T′-La₂PdO₄ by vdW-DF-cx (remark: doubtful) → density of states within about 0.4 eV of the Fermi level 0.205 states/eV per atom
Nb₂TiVO₈ [Cm], +1.5% strain applied along the [010] axis by PBEsol (remark: doubtful: the average over energy may be far from the value at the Fermi level itself, and can even change the other way) → density of states within about 0.4 eV of the Fermi level 0.404 states/eV per atom, spin polarisation near the Fermi level 63.69 %
Cu₂NiO₄ [Imma], -1% isotropic strain within the (001) plane by PW91 → density of states within about 0.4 eV of the Fermi level 0.684 states/eV per atom, energy relative to the unstrained cell 0.476 meV/atom, mean in-plane stress, positive in tension -1.427 GPa
Ba₃Au₂ [R3̄], +1% isotropic strain within the (0001) plane by PBE+D3 → density of states within about 0.4 eV of the Fermi level 0.789 states/eV per atom